Simulation summary

Al3B4N6As (R3m), Ge substituting for B (site 1 of 4), 6.25% Ge by DFT-LDA => density of states within about 0.4 eV of the Fermi energy 0.064 states/eV per atom
La2Ni2Ga (P4/mbm, #127) by vdW-DF-C09 => density of states within about 0.4 eV of the Fermi energy 0.736 states/eV per atom
Ag5Al7 (P2/m, #10) by HSE06 hybrid DFT => density of states within about 0.4 eV of the Fermi energy 0.299 states/eV per atom
Ti2VC (P63/mmc) by DFT (PBEsol) (remark: doubtful: the cell's symmetry or starting geometry may have kept it from a lower structure) => density of states within about 0.4 eV of the Fermi energy 1.002 states/eV per atom
ordered Zr0.5Ti0.5TaSi4 (Pmm2, #25) by DFT (PBEsol) => density of states within about 0.4 eV of the Fermi energy 0.405 states/eV per atom
In2Al2N3Sb (Pm, #6), neutral vacant In site (site 2 of 4), 32-atom simulation cell by DFT-LDA (remark: doubtful) => density of states within about 0.4 eV of the Fermi energy 0.143 states/eV per atom
Hf4Zr3CN6 (Cm), O substituting for N (site 6 of 6), 1 in 18 by r2SCAN meta-GGA => density of states within about 0.4 eV of the Fermi energy 0.297 states/eV per atom
dititanium carbide (I41/amd, #141), substitutional B impurity at the C site, on 1 of 8 sublattice sites by HSE06 hybrid DFT => density of states within about 0.4 eV of the Fermi energy 0.376 states/eV per atom
VRu3Si2 (P4/mmm, #123), neutral Ru antisite on the Si site, 24-atom simulation cell by r2SCAN meta-GGA (remark: doubtful) => density of states within about 0.4 eV of the Fermi energy 0.519 states/eV per atom, spin polarization around the Fermi energy 26.90 %, total magnetic moment per cell 2.571 μB, highest spin moment of any atom 1.079 μB
YRhBC (P4/nmm) by HSE06 hybrid DFT => density of states within about 0.4 eV of the Fermi energy 0.334 states/eV per atom
Hf2ZrNb2S10 (P3m1, #156), substitutional Ta impurity at the Nb site (site 1 of 2), on 1 of 6 sublattice sites by r2SCAN meta-GGA => density of states within about 0.4 eV of the Fermi energy 0.304 states/eV per atom
TiW3N4 (Imm2, #44) by r2SCAN meta-GGA => density of states within about 0.4 eV of the Fermi energy 0.384 states/eV per atom